Q: What does PET-OMAD-S (machine-learned potential) give for trigonal LaScPt2Ge2 (P-3m1, #164)?
A: The C44 is 39.97 GPa, the Poisson's ratio νH in the Hill approximation is 0.318, the longitudinal sound speed in the polycrystalline material is 4.208 km s⁻¹, the transverse acoustic velocity vT in polycrystalline form is 2.173 km s⁻¹ and the elastic Debye temperature θD is 269.7 K.

Q: What does DFT-r2SCAN give for RhIn4 (P2/m)?
A: The mean density of states in a window of roughly ±0.4 eV centred on EF is 0.464 states/eV per atom.

Q: What does DFT-HSE06 give for a (010)-oriented surface of orthorhombic SrS3 (Aea2, #41) (16.1 Å film)?
A: The VBM depth below vacuum is 5.6 eV.

Task: estimate the DFT-HSE06 result for a (100) thin film of AuAg4In (about 13 Å thick (on the ordered crystal's own axes), with Ni for the outermost Ag).
Answer: calculated bandgap energy 0.0 eV

Task: estimate the HSEsol result for a (100)-oriented surface of tetragonal LaGa3Al (I4mm, #107) (9.0 Å film).
Answer: mean density of states in a window of roughly ±0.2 eV centred on EF 0.253 states/eV per atom

Task: estimate the vdW-DF3-opt2 result for monoclinic ordered ZnGeTe0.5Se0.5 (Pm, #6).
Answer: V/N 21 A^3/atom

Q: What does DFT-r2SCAN give for a (100)-oriented surface of orthorhombic Pd3Au3Cu2 (Immm, #71) (3.9 Å film)?
A: The mean nearest-neighbour distance is 2.595 Å, the slab thickness between the outermost nuclei is 1.989 Å and the shortest nearest-neighbor distance is 2.515 Å.

Task: estimate the TM result for the (11-20) surface of PtBi2Se (R-3m) (4.0 Å film) (remark: doubtful).
Answer: work function 4.2 eV

Task: estimate the DFT-HSE06 result for the (001) surface of LaRuIn4 (Pmma) (22.2 Å film).
Answer: work function 3.3 eV

Task: estimate the DFT-PBEsol result for a neutral Ga vacancy (V_Ga) in hexagonal BaZnGa (P6_3/mmc, #194) (24-atom cell, from the pure elements).
Answer: defect formation energy 1.1 eV

Q: What does DFT-HSE06 give for a (010)-oriented surface of monoclinic Au4Sn2Bi3 (C2/m, #12) (4.2 Å film)?
A: The mean density of states in a window of roughly ±0.2 eV centred on EF is 0.451 states/eV per atom.

Task: estimate the r2SCAN+D3(BJ) result for a neutral interstitial F atom (F_i) in trigonal LaIrSbO6 (P312, #149) (27-atom cell).
Answer: mean density of states in a window of roughly ±0.4 eV centred on EF 0.276 states/eV per atom, spin polarization near the Fermi level -66.81 %, total spin magnetic moment of the cell 4 Bohr magnetons and max. atomic spin moment ms 0.686 Bohr magnetons

Q: What does DFT-r2SCAN give for a (11-20)-oriented surface of rhombohedral CsLaTe2 (R-3m, #166) (11.7 Å film)?
A: The VBM depth below vacuum is 4.2 eV.

Q: What does DFT-HSE06 give for a (110)-oriented surface of tetragonal Y2Sc3 (I4/mmm, #139) (7.1 Å film)?
A: The calculated bandgap energy is 0.0 eV.

Q: What does DFT-r2SCAN give for Li substituting for Mg in Mg2Pd8Zn (Cmmm) (1 in 6)?
A: The substitution energy E_sub is 0.9 eV.

Task: estimate the DFT-PBEsol result for a (101)-oriented surface of tetragonal V2Sn (I4/mmm, #139) (12.1 Å film).
Answer: calculated bandgap energy 0.0 eV

Task: estimate the DFT-PBEsol result for a (110)-oriented surface of tetragonal Nb4Mo3Cr (P4/mmm, #123) (11.2 Å film).
Answer: work function 4.6 eV

Q: What does DFT-r2SCAN give for La3Y2ScTe6 (P-1)?
A: The mean density of states in a window of roughly ±0.4 eV centred on EF is 0.666 states/eV per atom.

Q: What does vdW-DF2 give for an In-on-Sn substitution (In_Sn) in cubic Ti3Sn (Pm-3m, #221) (1 in 8)?
A: The substitution energy E_sub is 0.4 eV.

Task: estimate the DFT-r2SCAN result for Bi substituting for Si (site 3 of 3) in Mg9Si5 (P63/m) (1 in 10).
Answer: substitution energy E_sub 0.1 eV

Task: estimate the MACE-MPA-0 (machine-learned potential) result for Au substituting for Cu (site 2 of 3) in AgCu7 (Fmmm) (1 in 28).
Answer: substitution energy E_sub -0.1 eV

Task: estimate the mTASK result for the neutral Ir self-interstitial (Ir_i) in monoclinic IrGe4 (C2/c, #15) (30-atom cell) (remark: doubtful: the cells may differ in a second way, such as a distortion that only some of them made, so their differences needn't come from the stated change).
Answer: mean density of states in a window of roughly ±0.4 eV centred on EF 0.182 states/eV per atom

Q: What does HSEsol give for a neutral Mg vacancy (V_Mg) in orthorhombic Mg2Zn5Te7 (Imm2, #44) (28-atom cell) (remark: doubtful: the moment doesn't fit the electron count, so bands are partly filled on this k-mesh)?
A: The calculated width of the largest electronic gap close to EF is 1.667 eV, the calculated gap between the highest occupied and lowest unoccupied levels is 0.000 eV, the total spin magnetic moment of the cell is 0.999 Bohr magnetons and the max. atomic spin moment ms is 0.184 Bohr magnetons.

Q: What does DFT (LDA) give for the (100) surface of LiBaGaP2 (C2/m) (10.8 Å film)?
A: The VBM depth below vacuum is 3.5 eV.

Q: What does DFT-PBEsol give for MnGaAl (P42/mmc)?
A: The mean density of states in a window of roughly ±0.4 eV centred on EF is 0.567 states/eV per atom, the spin polarization near the Fermi level is 3.20 % and the max. atomic spin moment ms is 1.350 Bohr magnetons.

Q: What does DFT-PBEsol give for Ni substituting for Al (site 1 of 2) in AgAl4 (I4/m) (1 in 32)?
A: The mean density of states in a window of roughly ±0.4 eV centred on EF is 0.344 states/eV per atom.

Q: What does SOGGA11 give for tetragonal Rb2LiDyBr6 (P4/mmm, #123)?
A: The net magnetization is 0.5 μB per atom.

Task: estimate the DFT-PBEsol result for the (0001) surface of RhCo3 (P63/mmc) (6.1 Å film).
Answer: surface energy γ 2.4 J m-2

Task: estimate the DFT-r2SCAN result for Ru substituting for Ta (10-fold site) in Ta2Si (Pnma) (1 in 16).
Answer: mean density of states in a window of roughly ±0.4 eV centred on EF 0.459 states/eV per atom

Task: estimate the DFT-PBEsol result for trigonal RuCo2Ag (P3m1, #156).
Answer: ΔEf 0.3 eV/atom

Task: estimate the DFT-PBEsol result for the (100) surface of MnZn2N3 (Cmc21) (9.4 Å film) (remark: not the ground state).
Answer: net magnetization 0.3 μB per atom

Q: What does DFT-r2SCAN give for monoclinic CaNi2In2 (C2/m, #12)?
A: The lattice constant a is 10.26 Å, the length of lattice vector b is 4.020 Å, the lattice parameter c is 5.002 Å, the crystallographic density Dx is 6.415 g cm⁻³, the mean nearest-neighbour distance is 2.587 Å and the β (conventional cell) is 103.7 deg.